Calculations on Br$_6$CrCsMn [F$\bar{4}$3m, #216] with r²SCAN+U+rVV10 yield an electron density-of-states effective mass of 0.58 m_e, a closest approach in energy of the next band to the lowest conduction band in the vicinity of the CBM of 1.51 eV, an electron effective mass in the lightest direction of 0.44 m_e, a largest principal value of the conduction-band effective mass tensor of 0.44 m_e, an interband spacing to the next-higher band at the electron band edge of 1.72 eV and a density of states effective mass of holes m$_{dh}$ of 4.41 m_e. Calculations on I$_2$Pt [Pnnm, #58] with r²SCAN+D4 yield an electron density-of-states effective mass of 5.59 m_e, a closest approach in energy of the next band to the lowest conduction band in the vicinity of the CBM of 0.00 eV, an electron effective mass in the lightest direction of 0.39 m_e, a largest principal value of the conduction-band effective mass tensor of 4.91 m_e, an interband spacing to the next-higher band at the electron band edge of 0.08 eV and a density of states effective mass of holes m$_{dh}$ of 3.29 m_e. Calculations on SeSn [P2$_1$/m, #11] with r²SCAN yield an electron density-of-states effective mass of 0.21 m_e, an electron effective mass in the lightest direction of 0.13 m_e, a largest principal value of the conduction-band effective mass tensor of 0.15 m_e, an interband spacing to the next-higher band at the electron band edge of 0.59 eV, a density of states effective mass of holes m$_{dh}$ of 0.44 m_e and an effective hole mass m$_h$* along the direction of smallest mass of 0.07 m_e. Experimentally, SeSn (orthorhombic, distorted NaCl, Pnma) has a hole mass of 0.15 m_e. Calculations on Tl2MgHfS4 [C2/c] with r²SCAN+rVV10 yield an electron density-of-states effective mass of 0.86 m_e, an electron effective mass in the lightest direction of 0.60 m_e, a largest principal value of the conduction-band effective mass tensor of 0.70 m_e, an interband spacing to the next-higher band at the electron band edge of 0.76 eV, a density of states effective mass of holes m$_{dh}$ of 0.47 m_e and an effective hole mass m$_h$* along the direction of smallest mass of 0.16 m_e. With r²SCAN, we obtain for half-Heusler LiMgSb an electron density-of-states effective mass of 0.67 m_e, an electron effective mass in the lightest direction of 0.31 m_e, a largest principal value of the conduction-band effective mass tensor of 0.31 m_e, an interband spacing to the next-higher band at the electron band edge of 0.98 eV, a density of states effective mass of holes m$_{dh}$ of 1.84 m_e and an effective hole mass m$_h$* along the direction of smallest mass of 0.48 m_e. Calculations on AgNaO [Cmme, #67] with r²SCAN yield an electron density-of-states effective mass of 1.177 m_e, an electron effective mass in the lightest direction of 0.572 m_e, a largest principal value of the conduction-band effective mass tensor of 1.651 m_e, an interband spacing to the next-higher band at the electron band edge of 1.62 eV, a density of states effective mass of holes m$_{dh}$ of 1.044 m_e and an effective hole mass m$_h$* along the direction of smallest mass of 0.357 m_e. Calculations on OTl$_2$ [R$\bar{3}$m, #166] with r²SCAN yield an electron density-of-states effective mass of 0.66 m_e, an electron effective mass in the lightest direction of 0.17 m_e, a largest principal value of the conduction-band effective mass tensor of 0.37 m_e, an interband spacing to the next-higher band at the electron band edge of 0.52 eV, a density of states effective mass of holes m$_{dh}$ of 2.69 m_e and an effective hole mass m$_h$* along the direction of smallest mass of 0.32 m_e. Calculations on Ag$_2$CaP$_2$Sr [P$\bar{3}$m1, #164] with r²SCAN+rVV10 yield an electron density-of-states effective mass of 2.617 m_e, an electron effective mass in the lightest direction of 0.45 m_e, a largest principal value of the conduction-band effective mass tensor of 2.213 m_e, an interband spacing to the next-higher band at the electron band edge of 0.33 eV, a density of states effective mass of holes m$_{dh}$ of 0.366 m_e and an effective hole mass m$_h$* along the direction of smallest mass of 0.13 m_e. Calculations on 4H-Se$_2$Sn [P6$_3$mc, #186] with r²SCAN+rVV10 yield an electron density-of-states effective mass of 0.70 m_e, an electron effective mass in the lightest direction of 0.29 m_e, a largest principal value of the conduction-band effective mass tensor of 0.37 m_e, an interband spacing to the next-higher band at the electron band edge of 0.48 eV, a density of states effective mass of holes m$_{dh}$ of 6.15 m_e and an effective hole mass m$_h$* along the direction of smallest mass of 1.08 m_e. In experiments on Se2Sn (trigonal, P-3m1), the electron mass is 0.4 m_e. With r²SCAN, we obtain for GeHg$_2$Se$_4$ [I$\bar{4}$, #82] an electron density-of-states effective mass of 0.11 m_e, an electron effective mass in the lightest direction of 0.11 m_e, a largest principal value of the conduction-band effective mass tensor of 0.13 m_e, an interband spacing to the next-higher band at the electron band edge of 1.69 eV, a density of states effective mass of holes m$_{dh}$ of 1.80 m_e and an effective hole mass m$_h$* along the direction of smallest mass of 0.71 m_e. Calculations on CsCuO [Cmcm, #63] with r²SCAN yield an electron density-of-states effective mass of 2.359 m_e, an electron effective mass in the lightest direction of 0.553 m_e, a largest principal value of the conduction-band effective mass tensor of 2.397 m_e, an interband spacing to the next-higher band at the electron band edge of 0.56 eV, a density of states effective mass of holes m$_{dh}$ of 2.52 m_e and an effective hole mass m$_h$* along the direction of smallest mass of 0.36 m_e. With r²SCAN+rVV10, we obtain for SeSBr2 [Cc] an electron density-of-states effective mass of 2.86 m_e, an electron effective mass in the lightest direction of 1.47 m_e, a largest principal value of the conduction-band effective mass tensor of 8.52 m_e, an interband spacing to the next-higher band at the electron band edge of 0.07 eV, a density of states effective mass of holes m$_{dh}$ of 3.50 m_e and an effective hole mass m$_h$* along the direction of smallest mass of 0.51 m_e. With r²SCAN+rVV10, we obtain for Bi$_2$Cs$_2$InLi [Ibam, #72] an electron density-of-states effective mass of 0.62 m_e, an electron effective mass in the lightest direction of 0.33 m_e, a largest principal value of the conduction-band effective mass tensor of 1.89 m_e, an interband spacing to the next-higher band at the electron band edge of 0.13 eV, a density of states effective mass of holes m$_{dh}$ of 0.65 m_e and an effective hole mass m$_h$* along the direction of smallest mass of 0.30 m_e. With r²SCAN, we obtain for Mo$_2$RuSe$_4$ [P$\bar{1}$, #2] an electron density-of-states effective mass of 1.01 m_e, an electron effective mass in the lightest direction of 0.37 m_e, a largest principal value of the conduction-band effective mass tensor of 3.55 m_e, an interband spacing to the next-higher band at the electron band edge of 0.54 eV, a density of states effective mass of holes m$_{dh}$ of 1.38 m_e and an effective hole mass m$_h$* along the direction of smallest mass of 0.57 m_e. Calculations on I$_4$Lu$_2$O$_2$Zr [P3m1, #156] with r²SCAN yield an electron density-of-states effective mass of 2.46 m_e, an electron effective mass in the lightest direction of 0.91 m_e, an interband spacing to the next-higher band at the electron band edge of 1.06 eV, a density of states effective mass of holes m$_{dh}$ of 1.50 m_e, an effective hole mass m$_h$* along the direction of smallest mass of 0.42 m_e and an energy separation to the next band at the valence band maximum of 3.00 eV. Calculations on Li2HgO2 [I4/mmm] with r²SCAN+rVV10 yield an electron density-of-states effective mass of 1.42 m_e, an electron effective mass in the lightest direction of 0.33 m_e, a largest principal value of the conduction-band effective mass tensor of 1.30 m_e, an interband spacing to the next-higher band at the electron band edge of 3.29 eV, a density of states effective mass of holes m$_{dh}$ of 6.21 m_e and an effective hole mass m$_h$* along the direction of smallest mass of 1.40 m_e.